{"formula": "MgZnSSe", "sg": "Pm", "case": "arsenic substitutional on selenium (As_{Se}) (site 4 of 4), on 1 of 8 sublattice sites", "xc": "HLE16", "calculated widest DOS gap near the Fermi level E_F [eV]": 2.627, "calculated HOMO-LUMO energy gap ΔE_HL [eV]": 0.000}